Computed values

When an O atom (neighbours Ga at 1.86 Å (which has 4 O), In at 2.16 Å (5 O), Zn at 2.18 Å (4 O), In at 2.18 Å (4 O); 2.62 Å from the defect) at an O vacancy holding one H (charge +1; as H on metal; the missing O was bonded to 2 In and 1 Zn; nearest metals Zn at 1.9 Å, In at 2.1 Å, In at 2.3 Å, Ga at 3.2 Å and Ga at 3.3 Å) in amorphous InGaZnO4 (cooled at 270 K/ps) is calculated with LAK ΔSCF on r²SCAN geometries (remark: not checked against measurements; a learned potential made the glass; without the cell's charged background, about 0.2 eV higher per unit of positive charge), the XPS chemical shift ΔE_b of the O 1s level relative to its mean in the defect-free film is 0.35 eV.
When an O atom (neighbours Zn at 1.94 Å (which has 5 O), In at 2.04 Å (6 O), In at 2.18 Å (4 O); 3.98 Å from the defect) at an O vacancy (charge 0; the missing O was bonded to 2 In, 1 Ga and 1 Zn; nearest metals Ga at 1.6 Å, In at 1.8 Å, Zn at 2.3 Å, In at 2.7 Å and In at 3.5 Å) in amorphous In-Ga-Zn-O (In:Ga:Zn = 5:1:6) is calculated with r²SCAN ΔSCF (remark: not checked against measurements; a learned potential made the glass), the XPS chemical shift ΔE_b of the O 1s level relative to its mean in the defect-free film is -0.35 eV.
When an O atom (bonded to C and Hf; accepting an H bond from O; one of 4 alike) of intact adsorbed Hf(OEt)4 on hydroxyl-terminated α-Al₂O₃(0001) at a bridging OH coverage of 15.3 nm⁻² (surface concentration Γ = 0.73 nm⁻²) is calculated with PBEsol ΔSCF on r²SCAN+rVV10 geometries (remark: not checked against measurements), the core-level O 1s binding-energy shift (relative to O bonded to C and Hf in gaseous Hf(OEt)4) is -0.75 eV.
When an O atom (bonded to 4 Al at 1.82 to 1.96 Å; 4.3 Å into the amorphous Al2O3 from the electrode's outer plane) in a stack of amorphous Al2O3 between TaN(001) electrodes with 4.8 more O per nm² is calculated with r²SCAN ΔSCF (remark: atoms' shifts narrowly missed their lab check; one small model of the interface; the stack has a lower, rebuilt form; the shift's zero is unsure by a few tenths of an eV), the oxygen 1s binding energy minus its average over the amorphous Al₂O₃ region 3 to 5.5 Å away from the metal is -0.09 eV.
When an O atom (neighbours Ga at 1.83 Å (which has 4 O), Ga at 1.86 Å (3 O), Zn at 1.93 Å (4 O); 2.71 Å from the defect) at an O vacancy (charge 0; the missing O was bonded to 3 In and 1 Ga; nearest metals Ga at 1.8 Å, In at 2.0 Å, In at 2.4 Å, In at 2.5 Å and Ga at 3.5 Å) in amorphous In-Ga-Zn oxide (In:Ga:Zn = 2:1:2) is calculated with HSE06 ΔSCF on r²SCAN geometries (remark: not checked against measurements; a learned potential made the glass), the XPS chemical shift ΔE_b of the O 1s level relative to its mean in the defect-free film is 0.50 eV.
When germanium-site aluminum (Al_Ge) in argutite (GeO₂) (charge -1, atom: O with 2 Ge at 1.85 to 1.86 Å and 1 Al at 1.88 Å, 1.9 Å from the defect) is calculated with r²SCAN ΔSCF (remark: such values missed their lab check), the ΔBE(O 1s) vs. defect-free bulk is -0.71 eV, the initial-state component of the oxygen 1s XPS chemical shift, referenced to the defect-free host is -0.93 eV and the core-hole screening component of the oxygen 1s XPS chemical shift vs. the defect-free crystal is 0.22 eV.
When the O atom (of those within 4 Å) whose 1s level changes most at interstitial H (charge -1) in amorphous In-Zn oxide (In:Zn = 1:1) is calculated with LAK ΔSCF on r²SCAN geometries (remark: not checked against measurements; a learned potential made the glass; without the cell's charged background, about 0.2 eV higher per unit of positive charge; some sites may ionize in a larger cell; some sites include a lasting rearrangement of the glass; most sites probably have a lower form), the O 1s ⟨ΔE_b⟩ over 16 sites (zero at the mean O binding energy of the film without defects) is -0.41 eV, the E_b(O 1s, lowest of 16 sites) − E_b(O 1s, defect-free film mean) is -1.13 eV, the O 1s core-level binding energy shift relative to the O average in the defect-free film (maximum over 16 sites) is 0.16 eV, the average O 1s binding energy of the 3 sites bonded to 2 In and 1 Zn minus the average for O in the defect-free film is -0.39 eV, the average O 1s binding energy of the 4 sites bonded to 2 In and 2 Zn minus the average for O in the defect-free film is -0.38 eV and the average O 1s binding energy of the 3 sites bonded to 3 In and 1 Zn minus the average for O in the defect-free film is -0.52 eV.
When an O atom (bonded to 2 Al at 1.73 to 1.78 Å and 1 Zn at 2.10 Å; 2.6 Å from the defect's centre; 0.2 Å into the amorphous InGaZn4O7 from the interface) at C on O's site with added H (charge -1; 1.6 Å into the amorphous InGaZn4O7 from the interface) in a stack of all-amorphous Al₂O₃-on-InGaZn₄O₇ stack is calculated with HSE06 ΔSCF (remark: atoms' shifts narrowly missed their lab check; one small model of the interface; a lower structure may be missing), the O 1s BE shift (reference: mean peak position inside the amorphous InGaZn₄O₇, defect absent) is -0.36 eV.
We ran r²SCAN ΔSCF on the hydrogen interstitial (Hᵢ) in zircon (ZrSiO₄) (charge +1, atom: O with 1 H at 1.00 Å, 1 Si at 1.71 Å and 2 Zr at 2.32 to 2.49 Å, 1.0 Å from the defect) (remark: such values missed their lab check) and found that its ΔBE(O 1s) vs. defect-free bulk is 2.80 eV, its initial-state component of the oxygen 1s XPS chemical shift, referenced to the defect-free host is 2.28 eV and its core-hole screening component of the oxygen 1s XPS chemical shift vs. the defect-free crystal is 0.52 eV.
When an O atom (bonded to 2 Si at 1.59 to 1.60 Å with an angle of 147°; 3.1 Å into the amorphous SiO2 from the Si/SiO2 interface at the channel's lower face) in a stack of La-doped HfO₂/SiO₂/Si(001) is calculated with HSE06 ΔSCF (remark: atoms' shifts narrowly missed their lab check; one small model of the interface), the O 1s binding energy shift with respect to the average peak position within the amorphous SiO₂ on the upper surface of the channel is -0.19 eV.
We ran HSE06 ΔSCF on r²SCAN geometries on hafnium-site barium (Ba_Hf) in monoclinic HfO₂ (charge -2, atom: O with 2 Hf at 1.94 to 2.04 Å and 1 Ba at 2.40 Å, 2.4 Å from the defect) (remark: such values missed their lab check) and found that its O 1s binding energy shift with respect to the corresponding site in the pristine bulk is -1.12 eV and its O 1s core-level binding energy shift relative to the average over O sites in the perfect crystal is -1.38 eV.
We ran r²SCAN ΔSCF on a random atom in amorphous In-Ga-Zn oxide (In:Ga:Zn = 1:2:1) (defect-free) (remark: not checked against measurements; a learned potential made the glass) and found that its average O 1s binding energy shift of the 3 O atoms coordinated by 1 In, 2 Ga and 1 Zn, with respect to the O average in the defect-free film is 0.55 eV, its average O 1s binding energy shift of the 3 O atoms coordinated by 1 In, 1 Ga and 1 Zn, with respect to the O average in the defect-free film is -0.18 eV, its Zn 2p ⟨ΔE_b⟩ over 8 sites (zero at the mean Zn binding energy of the film without defects) is -0.06 eV, its E_b(Zn 2p, lowest of 8 sites) − E_b(Zn 2p, defect-free film mean) is -0.42 eV, its Zn 2p core-level binding energy shift relative to the Zn average in the defect-free film (maximum over 8 sites) is 0.21 eV and its 1-standard-deviation spread of the Zn 2p XPS chemical shift over 8 sites is 0.21 eV.
We ran r²SCAN ΔSCF on r²SCAN+rVV10 geometries on an O atom (in C12H15HfO; bonded to H and Hf; accepting 2 H bonds from O) of the adsorbed product of the step O-Hf(MeCp)2(OMe)* + H2O + H2O → O-Hf(MeCp)2(OH)* + MeOH + H2O (earlier: Hf(MeCp)2Me(OMe) binds at O-H and loses Me as CH4) on (101) face of alpha-cristobalite SiO₂ carrying 4.9 hydroxyls per square nanometre as single silanols (surface concentration Γ = 0.61 nm⁻²) (remark: not checked against measurements; the product may have lower forms) and found that its shift in O 1s core ionisation energy relative to oxygen attached to 2 H in H₂O gas is -2.43 eV, its ΔBE_initial(O 1s) vs. O bonded to 2 H in H₂O(g) is 0.50 eV and its core-hole screening part of the O 1s CLS relative to O coordinated to 2 H in an isolated H₂O molecule is -2.93 eV.
When an O atom (of a hydroxyl; neighbours Zn at 1.91 Å (which has 4 O), Zn at 2.05 Å (5 O); H at 0.966 Å; 0.97 Å from the defect) at interstitial H (charge -1; as a hydroxyl; nearest metals Zn at 2.5 Å, Zn at 2.6 Å, Ga at 2.9 Å, In at 3.4 Å and Ga at 3.5 Å) in amorphous In-Ga-Zn-O (In:Ga:Zn = 1:1:2) is calculated with r²SCAN ΔSCF (remark: a learned potential made the glass; metals trap two of the electrons, and in HSE06 such forms are almost never as stable as charge +1; without the cell's charged background, about 0.2 eV higher per unit of positive charge), the XPS chemical shift ΔE_b of the O 1s level relative to its mean in the defect-free film is 1.36 eV.
When an O atom (neighbours Ga at 1.84 Å (which has 4 O), Ga at 1.86 Å (5 O), Zn at 1.92 Å (5 O)) in amorphous In-Ga-Zn oxide (In:Ga:Zn = 2:3:1) (defect-free, quenched sample 2) is calculated with r²SCAN ΔSCF (remark: not checked against measurements; a learned potential made the glass), the XPS chemical shift ΔE_b of the O 1s level relative to its mean in the defect-free film is -0.09 eV.
We ran r²SCAN ΔSCF on an O atom (neighbours Zn at 1.93 Å (which has 3 O), Zn at 2.02 Å (4 O), In at 2.17 Å (4 O), In at 2.18 Å (5 O); 2.6 Å from the defect) at an O vacancy holding one H (charge +1; as H on metal; the missing O was bonded to 2 In and 1 Zn; nearest metals In at 2.0 Å, Zn at 2.1 Å, In at 2.1 Å, Ga at 3.5 Å and In at 3.5 Å) in amorphous In-Ga-Zn-O (In:Ga:Zn = 4:2:3) (remark: not checked against measurements; a learned potential made the glass; without the cell's charged background, about 0.2 eV higher per unit of positive charge) and found that its XPS chemical shift ΔE_b of the O 1s level relative to its mean in the defect-free film is 0.60 eV.
We ran PBEsol ΔSCF on HSE06 geometries on an O atom (bonded to 2 Si at 1.62 Å with an angle of 123°; 5.8 Å into the amorphous SiO2 from the interface) in a stack of all-amorphous SiO₂-on-InGaZnO₄ stack (remark: atoms' shifts narrowly missed their lab check; one small model of the interface; includes this model's interface dipole) and found that its ΔBE(O 1s) vs. the amorphous InGaZnO₄ interior mean is 1.43 eV, its initial-state contribution to the O 1s core-level shift relative to the mean line inside the amorphous InGaZnO₄ is -0.44 eV and its electronic relaxation contribution to the O 1s BE shift from the average over interior oxygen atoms of the amorphous InGaZnO₄ is 1.87 eV.
We ran HSE06 ΔSCF on an O atom (bonded to 2 Si at 1.61 to 1.66 Å with an angle of 145°; 3.6 Å from the defect's centre; 1.6 Å into the amorphous SiO2 from the interface at the C face (000-1) of 4H-SiC) at interstitial C (charge 0; 0.4 Å into the amorphous SiO2 from the interface at the C face (000-1) of 4H-SiC) in a stack of SiO₂ on the polar planes of SiC (4H polytype, model 3) (remark: atoms' shifts narrowly missed their lab check; one small model of the interface; a lower structure may be missing) and found that its O 1s BE shift (reference: mean peak position inside the amorphous SiO₂, defect absent) is -1.26 eV.
When an O atom (in CO; bonded to C) of the adsorbed product of the step Mo(CO)6 → Mo(CO)5* + CO* on bare Cu(111) surface (surface concentration Γ = 1.14 nm⁻²) is calculated with PBEsol ΔSCF on r²SCAN+rVV10 geometries (remark: not checked against measurements; the product may have lower forms), the shift in oxygen 1s binding energy, referred to the vacuum level by adding the adsorbate-free surface's work function, from that of oxygen bonded to carbon in molybdenum hexacarbonyl vapor is -3.45 eV.
When titanium-site zinc (Zn_Ti) in rutile TiO₂ (P4₂/mnm) (charge -2, atom: O with 2 Ti at 1.87 to 1.88 Å and 1 Zn at 2.07 Å, 2.1 Å from the defect) is calculated with r²SCAN ΔSCF (remark: such values missed their lab check), the ΔBE(O 1s) vs. defect-free bulk is -0.17 eV, the initial-state component of the oxygen 1s XPS chemical shift, referenced to the defect-free host is -0.18 eV and the core-hole screening component of the oxygen 1s XPS chemical shift vs. the defect-free crystal is 0.01 eV.
We ran HSE06 ΔSCF on r²SCAN geometries on the phosphorus–oxygen complex (P_Si–O_N) in beta-Si₃N₄ (charge 0, on the N site with 3 Si at 1.73 Å, atom: O with 2 Si at 1.64 Å, part of the defect) (remark: such values missed their lab check) and found that its O 1s BE shift referenced to the oxygen-on-nitrogen defect with charge +1 is -2.54 eV.
When an O atom (neighbours Ga at 1.81 Å (which has 4 O), In at 2.13 Å (5 O), In at 2.15 Å (7 O); 2.25 Å from the defect) at an O vacancy (charge +2; the missing O was bonded to 2 In and 2 Ga; nearest metals Ga at 2.2 Å, In at 2.6 Å, In at 2.7 Å, Ga at 2.7 Å and Ga at 3.4 Å) in amorphous In-Ga oxide (In:Ga = 2:1) is calculated with r²SCAN ΔSCF (remark: not checked against measurements; a learned potential made the glass; without the cell's charged background, about 0.2 eV higher per unit of positive charge), the XPS chemical shift ΔE_b of the O 1s level relative to its mean in the defect-free film is 0.12 eV.
When an O atom (bonded to H and C; donating an H bond to N) of intact adsorbed HCOOH on clean TiN(100) slab (surface concentration Γ = 0.86 nm⁻²) is calculated with PBEsol ΔSCF on r²SCAN+rVV10 geometries (remark: not checked against measurements; at best metastable, as a reacted form is lower), the O 1s core-electron binding energy shift (ΔCEBE) from the O with bonded neighbours H and C in HCOOH vapour, once the pre-adsorption work function is added to the surface value is -4.54 eV.
When an O atom (neighbours In at 2.12 Å (which has 5 O), In at 2.15 Å (5 O), In at 2.27 Å (6 O), In at 2.40 Å (5 O); 2.55 Å from the defect) at interstitial H (charge -1; as H on metal; nearest metals In at 1.9 Å, In at 2.0 Å, In at 2.8 Å, In at 3.1 Å and In at 3.4 Å) in amorphous In-Ga-Zn-O (In:Ga:Zn = 2:2:1) is calculated with LAK ΔSCF on r²SCAN geometries (remark: not checked against measurements; a learned potential made the glass; usually not the lowest form at this charge; without the cell's charged background, about 0.2 eV higher per unit of positive charge), the XPS chemical shift ΔE_b of the O 1s level relative to its mean in the defect-free film is -0.91 eV.
We ran PBEsol ΔSCF on r²SCAN+rVV10 geometries on an O atom (bonded to 2 Si of the surface) of reacted N2O (split into N2 (with no bond to the surface) and O (on Si)) on Si(100)-(2×1), with one F on each dimer atom (coverage 0.85 per nm²) (remark: not checked against measurements; other products may be lower) and found that its ΔE_B(O 1s) relative to N-bonded O in N₂O gas is -3.99 eV.
When an O atom (bonded to 2 Hf at 1.99 Å with an angle of 109°; 2.0 Å from the defect's centre; 1.8 Å into the monoclinic HfO2(010) from the electrode's outer plane) at a W vacancy (in the electrode's outer plane) in a stack of metal-insulator-metal stack (monoclinic HfO₂(010), W(110) electrodes, O excess of 5.6 atoms/nm²) is calculated with PBEsol ΔSCF on r²SCAN geometries (remark: atoms' shifts narrowly missed their lab check; one small model of the interface; the shift's zero is unsure by a few tenths of an eV), the O 1s core-level shift relative to the mean binding energy 3 to 5.5 Å from the metal in defect-free monoclinic HfO₂(010) is -0.85 eV, the frozen-orbital (initial-state) contribution to the O 1s BE shift relative to the mean line of defect-free monoclinic HfO₂(010) at 3–5.5 Å from the metal is -0.50 eV and the O 1s core-level shift due to final-state effects, taking as reference the mean line 3 to 5.5 Å from the metal in the defect-free monoclinic HfO₂(010) film is -0.35 eV.
When an O atom (bonded to 2 Si at 1.60 to 1.61 Å with an angle of 137°; 6.2 Å into the amorphous SiO2 from the interface) in a stack of amorphous HfO2 on amorphous SiO2 (model 2) is calculated with PBEsol ΔSCF on HSE06 geometries (remark: atoms' shifts narrowly missed their lab check; one small model of the interface; includes this model's interface dipole), the ΔBE(O 1s) vs. the amorphous HfO₂ interior mean is 1.83 eV, the initial-state contribution to the O 1s core-level shift relative to the mean line inside the amorphous HfO₂ is 0.07 eV and the electronic relaxation contribution to the O 1s BE shift from the average over interior oxygen atoms of the amorphous HfO₂ is 1.76 eV.
When an O atom (bonded to 2 Zn at 2.03 to 2.08 Å and 2 In at 2.11 to 2.14 Å; 7.0 Å into the amorphous InGaZnO4 from the interface) in a stack of all-amorphous Al₂O₃-on-InGaZnO₄ stack is calculated with PBEsol ΔSCF on HSE06 geometries (remark: atoms' shifts narrowly missed their lab check; one small model of the interface), the ΔBE(O 1s) vs. the amorphous InGaZnO₄ interior mean is -0.30 eV, the initial-state contribution to the O 1s core-level shift relative to the mean line inside the amorphous InGaZnO₄ is -0.25 eV and the electronic relaxation contribution to the O 1s BE shift from the average over interior oxygen atoms of the amorphous InGaZnO₄ is -0.05 eV.
We ran PBEsol ΔSCF on r²SCAN geometries on an O atom (bonded to 3 Hf at 2.08 to 2.23 Å; 2.3 Å from the defect's centre; 3.6 Å into the monoclinic HfO2(010) from the electrode's outer plane) at H on O's site (1.8 Å into the monoclinic HfO2(010) from the electrode's outer plane) in a stack of m-HfO₂(010) with TiN(001) top and bottom electrodes (remark: atoms' shifts narrowly missed their lab check; one small model of the interface; the stack has a lower, rebuilt form) and found that its O 1s core-level shift relative to the same atom in the defect-free structure is 0.83 eV, its contribution of initial-state effects to the oxygen 1s XPS shift compared with the same atom without the defect is 1.08 eV and its O 1s ΔBE, final-state part (with defect minus without, same atom) is -0.25 eV.
When an O atom (bonded to 4 Zr at 2.12 to 2.35 Å; 4.0 Å into the amorphous ZrO2 from the SiO2/ZrO2 interface nearest the channel's upper face) in a stack of ZrO₂/SiO₂ bilayer on (001) silicon is calculated with PBEsol ΔSCF on HSE06 geometries (remark: atoms' shifts narrowly missed their lab check; one small model of the interface; a final state kept from drawing electrons into an empty level; includes this model's interface dipole), the O 1s binding energy shift with respect to the average peak position within the amorphous SiO₂ on the upper surface of the channel is -1.55 eV, the initial-state (IS) core-level shift ΔE_IS of O 1s, with the mean binding energy inside the amorphous SiO₂ on the channel's top face taken as zero is -0.10 eV and the final-state contribution to the O 1s core-level shift relative to the mean line inside the amorphous SiO₂ on the upper face of the channel is -1.45 eV.
We ran LAK ΔSCF on r²SCAN geometries on an O atom (neighbours Ga at 1.83 Å (which has 4 O), Ga at 1.88 Å (4 O), Ga at 2.14 Å (5 O)) in amorphous indium-gallium oxide (1:5 In:Ga) (quenched, defect-free, sample ID 2) (remark: not checked against measurements; a learned potential made the glass) and found that its XPS chemical shift ΔE_b of the O 1s level relative to its mean in the defect-free film is 0.11 eV.
When an O atom (of a hydroxyl; neighbours Ga at 2.05 Å (which has 5 O), In at 2.28 Å (5 O), In at 2.34 Å (6 O); H at 0.991 Å; 0.99 Å from the defect) at interstitial H (charge +1; as a hydroxyl; nearest metals Ga at 2.4 Å, Zn at 2.6 Å, In at 2.6 Å, Ga at 2.7 Å and Zn at 2.9 Å) in amorphous In-Ga-Zn-O (In:Ga:Zn = 1:3:2) is calculated with HSE06 ΔSCF on r²SCAN geometries (remark: a learned potential made the glass; without the cell's charged background, about 0.2 eV higher per unit of positive charge), the XPS chemical shift ΔE_b of the O 1s level relative to its mean in the defect-free film is 1.36 eV.